Computed values

Task: estimate the harmonic transition-state theory on r²SCAN+rVV10//rev-vdW-DF2 result for the dissociation of adsorbed CH4 into adsorbed CH3 and H on CH-precovered Ru(0001) (13.8 CH per nm²) (1.02 nm² cell) (remark: the same calculation in rev-vdW-DF2 missed its lab check on clean surfaces' barriers).
Answer: log10 of the forward rate constant in s⁻¹ (200 °C) -7.8, log10 of the forward rate constant in s⁻¹ (300 °C) -4.7, log10 of the forward rate constant in s⁻¹ (400 °C) -2.5, log10 of the backward rate constant in s⁻¹ (300 °C, per site at unit coverages) 11.3 and log10 of the reaction probability per collision from the gas (300 °C, if the layer doesn't block it) -16.3

Task: estimate the harmonic transition-state theory on RPBE//rev-vdW-DF2 result for splitting of Mo(CO)6* into co-products Mo(CO)5* and CO* on the (111) face of molybdenum.
Answer: log10 of the forward rate constant in s⁻¹ (200 °C) 12.7, log10 of the forward rate constant in s⁻¹ (300 °C) 12.7, log10 of the forward rate constant in s⁻¹ (400 °C) 12.7, log10 of the backward rate constant in s⁻¹ (300 °C, per site at unit coverages) 6.5 and log10 of the reaction probability per collision from the gas (300 °C) 0.0

Task: estimate the harmonic transition-state theory on r²SCAN+rVV10//rev-vdW-DF2 result for the reaction CH2CHCH* → CHCHCH* + H* on Si-terminated hexagonal MoSi2(10-11) (remark: the same calculation in rev-vdW-DF2 missed its lab check on barriers).
Answer: log10 of the forward rate constant in s⁻¹ (200 °C) 7.7, log10 of the forward rate constant in s⁻¹ (300 °C) 8.5, log10 of the forward rate constant in s⁻¹ (400 °C) 9.2 and log10 of the backward rate constant in s⁻¹ (300 °C, per site at unit coverages) 3.2

Q: What does harmonic transition-state theory on optB88-vdW//rev-vdW-DF2 give for CH3CHCH2(a) → CH2CHCH2(a) + H(a) on the Rh(211) facet (remark: the same calculation in rev-vdW-DF2 missed its lab check on barriers)?
A: The log10 of the forward rate constant in s⁻¹ (200 °C) is 11.3, the log10 of the forward rate constant in s⁻¹ (300 °C) is 11.6, the log10 of the forward rate constant in s⁻¹ (400 °C) is 11.7, the log10 of the backward rate constant in s⁻¹ (300 °C, per site at unit coverages) is 6.8 and the log10 of the reaction probability per collision from the gas (300 °C) is 0.0.